Computed values

Formula	Space group	System	Functional	Remark	Result
Ti2FeN	P63/mmc, #194	lattice parameters set to Hf2FeN values	PBEsol+SOC	-	density of states within about 0.2 eV of the Fermi level 1.013 states/eV per atom; largest spin moment on one atom 2.085 μB; largest orbital moment on one atom, in size 0.080 μB
AgCu5P	P4/mmm, #123	biaxially strained by +2.4% in the (100) plane	r2SCAN	-	density of states within about 0.2 eV of the Fermi level 0.334 states/eV per atom; energy relative to the unstrained cell 6.360 meV/atom; mean in-plane stress, positive in tension 3.355 GPa
Co3Sn2AgIn2	R3m, #160	lattice parameters set to Co3Ni2AgIn2 values	HSE06	-	density of states within about 0.2 eV of the Fermi level 0.235 states/eV per atom; spin polarisation near the Fermi level 26.53 %; largest spin moment on one atom 1.611 μB
LaY4Ga5	P4/mmm, #123	-	r2SCAN	-	density of states within about 0.2 eV of the Fermi level 0.407 states/eV per atom
Ga4P3N	Pm-3m, #221	lattice parameters set to Ga4As3N values	r2SCAN	doubtful	density of states within about 0.2 eV of the Fermi level 0.484 states/eV per atom
Ta3VIr2	Fmm2, #42	-	LDA	-	density of states within about 0.2 eV of the Fermi level 0.934 states/eV per atom
CoSn2	I4/mcm	+2% uniaxial strain along [100]	PBEsol	-	density of states within about 0.2 eV of the Fermi level 0.492 states/eV per atom; energy relative to the unstrained cell 4.197 meV/atom; uniaxial stress, positive in tension 3.879 GPa
Sc2Rh4ZnIn	R-3m, #166	-	PBEsol	-	density of states within about 0.2 eV of the Fermi level 0.341 states/eV per atom; shear modulus (Hill average) 73.43 GPa; Young's modulus (Hill average) 192.6 GPa; elastic constant C11 276.8 GPa; elastic constant C12 122.9 GPa; elastic constant C13 112.5 GPa
Pt	R-3m	-	WC	-	density of states within about 0.2 eV of the Fermi level 1.839 states/eV per atom; mean Fermi velocity 3.493 10⁵ m/s
ZrTiIr	Imma, #74	biaxially strained by -1% in the (001) plane	PBEsol	-	density of states within about 0.2 eV of the Fermi level 0.804 states/eV per atom; energy relative to the unstrained cell 2.972 meV/atom; mean in-plane stress, positive in tension -2.673 GPa
ScBiO2	R-3m	-	HSE06	-	density of states within about 0.2 eV of the Fermi level 0.096 states/eV per atom
Ti3S5Se	R3, #146	-	optB88-vdW	-	density of states within about 0.2 eV of the Fermi level 0.148 states/eV per atom
Mg2AuZn3	R-3m	-	r2SCAN	-	density of states within about 0.2 eV of the Fermi level 0.250 states/eV per atom
epsilon-dititanium nitride	-	-	AM05	-	density of states within about 0.2 eV of the Fermi level 0.477 states/eV per atom
CoPdSn2	P-3m1, #164	-	r2SCAN	-	density of states within about 0.2 eV of the Fermi level 0.537 states/eV per atom; mean Fermi velocity 6.683 10⁵ m/s
mercury(II) oxide	Pm-3m, #221	-	HSE06	-	density of states within about 0.2 eV of the Fermi level 0.290 states/eV per atom; mean Fermi velocity 2.029 10⁵ m/s